Simulation summary

Cl on O's site in amorphous InGaZnO4, at an O site originally bonded to Ga at 1.90 Å, Zn at 2.13 Å, In at 2.18 Å, In at 2.25 Å; HSE06 (relaxed in HSE06) (remark: a learned potential made the glass; not checked against measurements; one site in one model; the ion has left its site, so it's more like an interstitial near a neutral vacancy; includes a lasting rearrangement of the glass); (1+/1-) charge transition level below the CBM -0.55 eV
an interstitial O2 molecule in amorphous In-Ga oxide (In:Ga = 1:1), at a site beside a void where it rests at charge 0 as a triplet O2 molecule, with O bonded to no metal, and O bonded to no metal; HSE06 (relaxed in HSE06) (remark: a learned potential made the glass; not checked against measurements, and a related check on crystals missed; one site in one model); (0/2-) charge transition level below the CBM 0.77 eV; (0/1-) charge transition level below the CBM 0.70 eV; (1-/2-) charge transition level below the CBM 0.83 eV
O-site Cl in amorphous Ga-Zn mixed oxide ([Ga]:[Zn] = 1:1), site: O, original bonds: O–Ga 1.84 Å, O–Ga 1.89 Å, O–Zn 1.91 Å; HISS (remark: a learned potential made the glass; not checked against measurements; one site in one model; includes a lasting rearrangement of the glass); (1+/1-) charge transition level below the CBM 0.42 eV
interstitial H in a non-crystalline In-Sn-Zn mixed oxide (In:Sn:Zn = 3:1:2 by moles of metal), independent structural model 1 with 145 atoms; r2SCAN (remark: a learned potential made the glass; not checked against measurements; the RPA puts such levels lower in energy; the trap may ionise in a larger cell); (+1/-1) charge transition level below the conduction band minimum, between the most stable site of each charge state -0.80 eV
self-trapped holes (a peroxide at charge +2) in amorphous In-Zn oxide (In:Zn = 1:1), mean over sites at the top of the valence band; r2SCAN (remark: a learned potential made the glass; not checked against measurements, and a related check on crystals missed); (2+/0) charge transition level below the CBM 1.01 eV; (2+/0) charge transition level above the VBM -0.11 eV
interstitial O in amorphous In-Ga oxide (In:Ga = 2:1), at a site where it rests at charge 0 as a peroxide ion, with O bonded to Ga at 1.86 Å, In at 2.17 Å, and O bonded to In at 2.22 Å, In at 2.52 Å; HSE06 (relaxed in HSE06) (remark: a learned potential made the glass; not checked against measurements, and a related check on crystals missed; the RPA puts such levels lower in energy; one site in one model; includes a lasting rearrangement of the glass); (0/2-) charge transition level below the CBM 0.98 eV
O-site F in amorphous Ga-Zn mixed oxide ([Ga]:[Zn] = 5:1), at an O site with original Ga–O bond lengths of 1.87, 1.93 and 1.95 Å; DD-PBE0 (remark: a learned potential made the glass; not checked against measurements; one site in one model; includes a lasting rearrangement of the glass); (1+/1-) charge transition level below the CBM 0.46 eV
self-trapped holes (a peroxide at charge +2) in amorphous In-Ga-Zn oxide (In:Ga:Zn = 3:1:1), on atoms within a few Å of an O site at the top of the valence band, originally bonded to Zn at 1.87 Å, Ga at 1.92 Å, In at 2.03 Å; HSE06 (remark: a learned potential made the glass; not checked against measurements, and a related check on crystals missed; a single hole may be bound too weakly; one site in one model); (2+/1+) charge transition level below the CBM 0.95 eV; (1+/0) charge transition level below the CBM 1.18 eV; (2+/1+) charge transition level above the VBM 1.05 eV; (1+/0) charge transition level above the VBM 0.82 eV